Computed values

ωB97M-V//ωB97X-D3(BJ) predicts that Hf(CF3)Cl3⁻(g) → HfCl3⁻(g) + CF3(g) (remark: not checked against measurements) has a reaction energy for dissociation at 0 K of 3.49 eV.
HSE06 ΔSCF on r2SCAN+rVV10 geometries gives an N atom (in C6H18N3Zr; bonded to 2 C and Zr) of reacted Zr(NMe2)4 (split into C6H18N3Zr (on O and Zr) and C2H6N (on Zr)) on clean (-111)-oriented monoclinic ZrO2 surface (areal coverage of 0.75 per square nanometer) (remark: its lab check passed, but had no case like this; other products may be lower) a N 1s BE (vs. E_vac of the adsorbate-free surface, one-point calibration to experiment) of 402.86 eV.
rev-vdW-DF2 gives the band of the bend of OH bonded to two Hf (the 3rd highest in wavenumber of 3 such; 2 modes per cell) at the reacting site before the step O-H* + SiMe3(NMe2) → O-SiMe3* + HNMe2 on HfO2(001) (monoclinic, hydroxylated, 7.6 bridging OH/nm²) (1.1 nm² supercell) (remark: such values missed their lab check in r2SCAN+rVV10; less sure, as it couples to atoms that were held) an intensity-weighted centroid of the harmonic frequencies of 638 cm^-1.
HSE06 on r2SCAN+rVV10 geometries predicts that free-standing Al2O3(100) (θ parent phase, C2/m, thickness of 5 cation layers) (indices in the a, b, c = 11.8, 2.9, 5.6 Å setting, adsorbate-free) (remark: not checked against measurements; the k-mesh can miss a band edge) has an IE (higher-E_vac face) of 9.35 eV, an ionization energy of the surface with the lower vacuum level of 6.68 eV, an electron affinity (EA) at the higher-vacuum-level face of 4.38 eV, an electron affinity of the surface with the lower vacuum level of 1.71 eV and a calculated Eg (counting any surface states) of 4.98 eV.
PBEsol ΔSCF on r2SCAN geometries gives Si(As) in cubic BAs (charge -1, atom: Si with 4 B at 2.03 Å, part of the defect) (remark: such values missed their lab check; the frozen core may make Si's shifts 10 to 20% too large) a Si 2p binding energy minus that of silicon substituting for boron in charge state +1 of -2.50 eV.
rev-vdW-DF2 gives dissociation of adsorbed Ir(CH2CHCH2)(CO)3 into adsorbed Ir(CH2CCH2)(CO)3 and an adsorbed H atom on Si-terminated IrSi(011) (axes b < a < c) (remark: this method missed its lab check) a forward activation barrier from the adsorbed reactant of 1.45 eV and an energy of the activated complex relative to the reactant in the gas phase of -1.49 eV.
rev-vdW-DF2 on r2SCAN+rVV10 geometries predicts that one Xe atom in amorphous-phase SiO2 (at the minimum-energy site of one simulation cell, centre 3.54 Å from the closest atom of the guest-free glass, closest contact Xe···O = 3.58 Å) (remark: not checked against measurements; a learned potential made the glass) has a solution energy (relative to the free gas, negative if bound) of -0.43 eV.
r2SCAN+rVV10//rev-vdW-DF2 gives the reaction RhCp(CO)2* → Rh(cyclo[CCHCHCHCH])(CO)2* + H* on Rh(211) (remark: the same calculation in rev-vdW-DF2 missed its lab check; the barrier may be too low, as DFT didn't follow the whole path; it probably has a faster way to split; the slab's lower magnetic state isn't used) an energy of the activated complex relative to the reactant in the gas phase of -4.85 eV.